Simulation summary

gas-phase dissociative electron attachment e⁻ + ZnMe(NSi2H6) → Zn(NSi2H6)⁻ + CH3 by ωB97M-V//ωB97X-D3(BJ) (remark: not checked against measurements) → thermochemical onset at 0 K 1.16 eV
SiF adlayer on the Si-terminated NbSi2 (10-12) facet, 1.53 nm² surface supercell by rev-vdW-DF2 (remark: not checked against measurements; the surface itself rearranges; at best metastable in rev-vdW-DF2; lies above a mixture of thinner and denser layers in rev-vdW-DF2) → adlayer formation energy per adsorbate at 12.4 nm⁻², from HF(g), SiH4(g) and H2(g) -1.22 eV
surface reaction CH3C(C)CH2(ads) → CH2C(C)CH2(ads) + H(ads) on the Mo/N-terminated (001) plane of β-Mo2N by rev-vdW-DF2 (remark: not checked against measurements) → ΔEr (each adsorbed species calculated separately) -0.52 eV
layered hexagonal ZnO, held flat, εxx = εyy = -3% referred to the wurtzite phase's (0001) plane by LDA (remark: not checked against measurements) → lattice constant a 3.092 Å, c-axis lattice parameter 5.066 Å
bilayer of MoSSe (Se-Mo-S from the bottom) on MoSSe (S-Mo-Se from the bottom) in AbA BaB stacking, stacking order: bottom → top, anions: uppercase by rev-vdW-DF2 (remark: not checked against measurements; sensitive to the choice of valence shells) → interlayer distance between facing atomic planes 3.189 Å
H-covered Si(001)-2×1, with one P atom in the nearest like top site that isn't bonded to the site, reaction H* + H* → H2(g) (recombinative desorption) at the two atoms of one dimer (Si-H and Si-H), no H on P, 2.36 nm² cell by rev-vdW-DF2//r2SCAN+rVV10 (remark: not checked against measurements) → reaction energy ΔEr to the isolated products 1.95 eV, energy change of reaction up to the adsorbed products 1.89 eV, ΔE_des of the gaseous product 0.06 eV
non-crystalline Si2N2O with functional groups at areal densities of 1.7 nm⁻² (NH2), 3.4 nm⁻² (OH) and 3.4 nm⁻² (NH), etch step (*NH)2(*O)Si(OH) + HF(g) + H2O(g) → (*NH)(*O)SiF(OH) + *NH2 + H2O(g) (HF breaking the Si-N back bond, with H2O as the proton's relay), Si site with initial bond lengths Si-O 1.62, 1.66 Å and Si-N 1.70, 1.73 Å, breaking the 1.73 Å bond, 1.18 nm² cell by r2SCAN+rVV10 (remark: its edge-sharing tetrahedra may be unusually reactive; one patch of a glass that a learned potential made; one site of one small amorphous model; the surface is metastable, as it has a lower form) → highest occupied eigenvalue of the reacted slab, referenced to the vacuum level, with no gas-phase products present -5.62 eV, lowest unoccupied energy level of the slab relative to vacuum after the reaction step and removal of any gaseous product -1.17 eV, outward dipole difference per cell, μ_final − μ_initial, between the surfaces after and before the step, with any gaseous product desorbed -0.02 e Å
perovskite SrTiO3 with 1 La for Sr and 1 Na for Sr in 4 formula units, lowest arrangement found, stress-free, space group P1, pseudocubic axes a ≤ b ≤ c by r2SCAN+rVV10 (remark: not checked against measurements; functionals disagree on how polar it is; its symmetry isn't settled; omits the quantum motion that keeps real SrTiO3 non-polar; includes local shifts around the defects) → average polar displacement of Ti along a 0.033 Å, avg. Ti polar shift ∥ b 0.006 Å, site-averaged Ti polar displacement δc 0.018 Å
Si–O bond cleavage in Si(OSiH3)F2-OSiH3 (a cluster model of SiO2) by HCl in aqueous solution, with 3 additional explicit waters, etchant as a preformed complex at 1 M, direct adduct-free alternative to the lowest pathway located by LC-ωPBE-D3(BJ)/SMD//B3LYP-D4 (remark: this method missed its lab check) → largest free energy barrier at 25 °C measured from the reactants or any preceding minimum 93.3 kJ mol⁻¹
Al2Y (space group Fd-3m, No. 227), chlorine-for-yttrium substitution (Cl_Y) by RPBE (remark: not checked against measurements) → formation energy relative to the most stable Cl site in the extreme Al-rich limit, where a native defect has zero formation energy 0.00 eV, formation energy relative to the most stable Cl site in the extreme Y-rich limit, where a native defect has zero formation energy 1.55 eV, relative formation energy of Cl (most stable site = 0) at chemical potentials midway between the two limits 0.00 eV
gaseous HCl, name: hydrogen chloride by ωB97M-V//ωB97X-D3(BJ) → Cl 3p AO contribution to the ionized MO (vertical ionization) 100 %, RMS radius of the vertically ionized orbital 1.1 Å
monoclinic hafnium(IV) oxide, magnesium-nitrogen pair (Mg_Hf–N_O), charge +2, spin 1/2, on the O site with 3 Hf at a mean 2.08 Å, about C1 symmetry, nucleus: Hf with 6 O at 2.00 to 2.26 Å and 1 N at 2.61 Å, 2.61 Å from the atom with the most spin by HSE06 (remark: the isotropic part lacks core polarization) → A_iso(¹⁷⁷Hf) -13.6 MHz, axial part (A∥ − A_iso)/2 of the ¹⁷⁷Hf hyperfine tensor 2.67 MHz
α-cristobalite SiO2(101) with 4.9 Q³ silanols/nm², C atom (in C2H5Cl2HfO2; bonded to 2 H, O and C; one of 2 alike) of the adsorbed product of the step O-HfCl3* + glycol → O-HfCl2(OCH2CH2OH)* + HCl (earlier: HfCl4 binds at O-H and loses Cl as HCl), surface coverage 0.61 nm⁻² by HSE06 ΔSCF on r2SCAN+rVV10 geometries (remark: not checked against measurements; the product may have lower forms) → core-level C 1s binding-energy shift (relative to C bonded to 2 H, O and C in gaseous glycol) 0.27 eV
isolated system of one neutral calcium atom and one neutral cesium atom, lowest electronic state found, interaction energy divided by the bare nuclear Coulomb repulsion by scalar-relativistic r2SCAN (remark: not checked against measurements) → screening function at an interatomic distance of 0.25 Å 0.176, screening function at an interatomic distance of 0.3 Å 0.136, screening function at an interatomic distance of 0.35 Å 0.107, screening function at an interatomic distance of 0.4 Å 0.0866, screening function at an interatomic distance of 0.45 Å 0.0710, screening function at an interatomic distance of 0.5 Å 0.0589
amorphous ternary oxide containing indium and gallium in a mole ratio of 3 to 1, O atom (bonded to 2 In and 1 Ga; to 3 In and 1 Ga without the defect; 1.79 Å from the defect) at an O vacancy (charge +2; the missing O was bonded to 3 In; nearest metals In at 2.3 Å, In at 2.5 Å, In at 2.6 Å, In at 2.6 Å and Ga at 3.5 Å) by r2SCAN (remark: not checked against measurements; a learned potential made the glass; without the cell's charged background, about 0.2 eV higher per unit of positive charge; with the core hole its sign may differ) → initial-state chemical shift of the O 1s binding energy from its mean in the defect-free film 0.09 eV, defect-induced initial-state shift in the O 1s binding energy of the same atom -0.07 eV
Ir(111) with one fcc-bound O atom per four top-layer Ir atoms (2×2 periodicity), F atom (bonded to Ir of the surface; one of 2 alike) of reacted F2 (split into 2 × F (on Ir)), surface coverage 0.98 nm⁻² by r2SCAN ΔSCF on r2SCAN+rVV10 geometries (remark: not checked against measurements; other products may be lower) → F 1s core-level shift vs. F-bonded F in gaseous F2 (adsorbate-free surface work function added to the binding energy) -9.26 eV, initial-state part of the F 1s XPS chemical shift relative to fluorine bonded to one neighboring fluorine in F2 vapor (work function of the surface before adsorption added) -4.10 eV, final-state part of ΔBE(F 1s) vs. F bonded to F in F2(g) (work function Φ of the adsorbate-free surface added) -5.16 eV
Ca substituting for Hf at the 180° domain wall on (010) in ferroelectric orthorhombic (Pca2_1) Hf0.5Zr0.5O2, sign change of the tetragonal order parameter at a locally Pbca wall, polar sheets in register, layer-by-layer cation order along c, charge -2 defect at (x, y, z) = (0, 0, 0) of the nonpolar parent cell, one every 53 Å² of wall by PBEsol on r2SCAN+rVV10 geometries (remark: not checked against measurements; uncorrected for its images' field, which can attract the wall) → domain-wall binding energy of the defect (positive = bound) 0.066 eV, absolute difference in defect energy between the two domains 0.001 eV
H-terminated Si(100)-(2×1), one H per dimer atom, with 3.4 HF per nm² adsorbed, removal of one surface atom as SiF3(g), surface unit cell of 1.18 nm² by r2SCAN+rVV10 (remark: not checked against measurements; a rebuilt layer, which a real surface needn't reach; an upper bound) → E_removal (easiest site found, any ligands from the surface) 3.13 eV
unimolecular decomposition GeCl2(C2H4)⁻ → Cl + GeCl(C2H4)⁻ in vacuum by ωB97M-V//ωB97X-D3(BJ) (remark: not checked against measurements) → energy change on dissociation at 0 K 3.08 eV
the gas-phase dissociative ionization e⁻ + MoCl(PMe3)2 → MoCl(PMe3)⁺ + PMe3 + 2 e⁻ by r2SCAN-D4//ωB97X-D3(BJ) (remark: not checked against measurements) → thermochemical onset at 0 K 7.36 eV
V2B3 (space group Cmcm, No. 63) by HSE06 (remark: not checked against measurements) → ballistic conductance per unit area across the (111) plane 0.752 ×10¹⁵ S/m², ⟨G/A⟩ in the ballistic limit, averaged over all plane normals 0.728 ×10¹⁵ S/m²
organosilicate glass (SiCOH) with CH3/Si = 1/3 (Si30C10O55H30 model), reaction Si-CH3 + H2O → Si-OH + CH4 of one molecule with one Si-CH3 bond, arithmetic mean across 3 typical bonds by rev-vdW-DF2 on r2SCAN+rVV10 geometries (remark: the same calculation in r2SCAN+rVV10 missed its lab check on reaction energies; the glass is a bond-switching model) → E_products − E_reactants (free molecule and empty glass as reactants, byproduct removed to the gas phase) -1.03 eV
Hf-substituted rutile TiO2 (5 Hf_Ti per 8-f.u. cell), one quasi-random cell, stress-free, space group Imm2 by HSE06 on r2SCAN+rVV10 geometries (remark: not checked against measurements) → theoretical band-gap energy 4.2 eV
Al(CH3CH(CH2)CH3)2Cl* on NiAl(110) with mixed Al/Ni termination by optB88-vdW//rev-vdW-DF2 (remark: the same calculation in rev-vdW-DF2 missed its lab check on binding energies) → adsorption free energy in the harmonic approximation at 200 °C and 10 Pa -0.25 eV, adsorption free energy in the harmonic approximation at 300 °C and 10 Pa 0.05 eV, adsorption free energy in the harmonic approximation at 400 °C and 10 Pa 0.34 eV